{"formula": "RuMo4Ni", "sg": "P3m1", "case": "at 10 GPa", "xc": "SOGGA", "volume [Å³/atom]": 14}
{"formula": "barium gallium selenide BaGa2Se4", "sg": "Cccm", "case": "(010) plane strained biaxially by +0.75%", "xc": "r²SCAN", "hole effective mass (harmonic mean over directions) [mₑ]": 0.654, "strain energy [meV atom⁻¹]": 0.628, "half-trace of the in-plane stress tensor (compression negative) [GPa]": 0.466}